Task: estimate the hybrid DFT (HSE06) result for a complex of a hydrogen interstitial and tin incorporated on the gallium sublattice in wurtzite GaN [No. 186] (lowest-energy configuration for each charge state) (remark: not checked against measurements).
Answer: P$_{min}$ (q = 0), lowest principal value of the elastic dipole tensor P$_{ij}$ (P > 0 for expansion) 9.9 eV, median of the three elastic dipole tensor eigenvalues for the defect with charge 0 (positive when the crystal tends to expand) 11.4 eV and largest principal value of the elastic dipole tensor in charge state 0 (positive for lattice expansion) 13.5 eV

Q: What does harmonic transition-state theory on optB88-vdW//rev-vdW-DF2 give for Mo(NH$_3$)(PF$_3$)$_5$* dissociation to Mo(NH$_3$)(PF$_3$)$_4$* + PF$_3$* on β-Mo$_2$N(001) (Mo/N termination) (remark: the same calculation in rev-vdW-DF2 missed its lab check on barriers; a lower path, on which other bonds change too, may exist; only an estimate, as no saddle converged)?
A: The base-10 logarithm of the forward reaction rate constant in s⁻¹ at 200 °C is 2.1, the base-10 logarithm of the forward reaction rate constant in s⁻¹ at 300 °C is 4.2, the base-10 logarithm of the forward reaction rate constant in s⁻¹ at 400 °C is 5.8 and the log₁₀(k_−1/s⁻¹), reverse step, per site with θ = 1 for each reacting adsorbate, T = 300 °C is -10.5.

Task: estimate the HSE06 on r2SCAN geometries result for a Ga atom (neighbours O at 1.87, 1.89 and 1.94 Å; nearest metal Ga at 3.00 Å; 1.69 Å from the defect) with the most spin in its sphere at an O vacancy with one H 2.1 Å away (charge 0; as H on metal; the missing O was bonded to 3 Ga; the metals nearest to the vacant site are Ga at 1.7 Å, Ga at 2.2 Å, Ga at 2.4 Å, Ga at 3.2 Å and Ga at 3.4 Å) in amorphous ternary oxide containing indium and gallium in a mole ratio of 1 to 5 (remark: not checked against measurements; a learned potential made the glass; this method's Ga and In couplings were 30 to 70% too small in two measured radicals; the isotropic part lacks core polarization; this form is never the stable one in HSE06).
Answer: isotropic component of the ⁶⁹Ga hyperfine coupling tensor 3970 MHz, principal ⁶⁹Ga hyperfine coupling constant of smallest magnitude 3887 MHz, ⁶⁹Ga hyperfine principal value (intermediate in magnitude) 3888 MHz and gallium-69 principal hyperfine parameter A of largest magnitude 4135 MHz

Task: estimate the r2SCAN on HSE06 geometries result for Sn on Hf's site next to W on Hf's site in monoclinic HfO2 [P21/c] (charge 0, spin 1, about C1 symmetry, nucleus: Hf with 7 O at 2.05 to 2.25 Å, 3.42 Å from the atom with the most spin) (remark: hardly checked against measurements for such a metal; the isotropic part lacks core polarization).
Answer: ¹⁷⁷Hf Fermi contact hyperfine interaction 8.10 MHz and ¹⁷⁷Hf anisotropic hyperfine parameter b (A∥ = a + 2b) 0.26 MHz

Task: estimate the rev-vdW-DF2 result for Mg at the CSL interface of Rh(111) with two graphene layers (one solute per 0.81 nm² of interface, 13:16 surface-cell match, rotation angle 13.9°, graphene under -1.6% and -1.6% in-plane strain) (remark: the same calculation in r2SCAN missed its lab check; an idealized interface, with no sites tried inside the graphene).
Answer: free-surface minus interface segregation energy per solute atom (Rice-Wang, negative = embrittling), with the solute on the Rh fracture surface -0.12 eV

Task: estimate the hybrid DFT (HSE06) result for sulfur incorporated on the oxygen sublattice in baddeleyite (ZrO$_2$) (charge -1, spin 1/2, on the O site with 3 Zr at a mean 2.09 Å, about C1 symmetry, nucleus: O with 4 Zr at 2.15 to 2.28 Å, 2.15 Å from the atom with the most spin).
Answer: a$_{iso}$(¹⁷O) 1.71 MHz, ¹⁷O dipolar hyperfine coupling T (A∥ = a$_{iso}$ + 2T) -5.87 MHz, quadrupolar coupling constant χ of oxygen-17 -0.37 MHz, asymmetry of the EFG tensor 0.18, ∫(ρ↑ − ρ↓) dV over the atom's Voronoi cell 0.066 electrons and p contribution to the site's PAW-sphere spin magnetisation 0.012 electrons

Task: estimate the hybrid DFT (HSE06) result for amorphous indium gallium zinc oxide (In:Ga:Zn = 1:2:1 in atomic ratio) with interstitial chlorine (relative to ½Cl$_2$ with E$_F$ at the conduction band minimum, for a site whose q = -1 configuration is chloride, Cl bridging two In atoms at 2.56 and 2.68 Å) (remark: a learned potential made the glass; not checked against measurements; one site in one model).
Answer: defect formation energy, q = -1 -1.29 eV

Q: What does DFT (r2SCAN) give for bismuth diffusion via vacancies in hexagonal Ti$_5$Si$_3$ [No. 193] (Ti sublattice, paired with V_Ti, rich limits at the elemental references or the onset of spontaneous vacancy formation, other compounds not considered) (remark: this method missed its lab check; diffusion in real samples may be far faster)?
A: The activation energy of diffusion with equilibrium vacancies, Ti-rich is 4.92 eV and the activation energy of diffusion with equilibrium vacancies, Si-rich is 3.62 eV.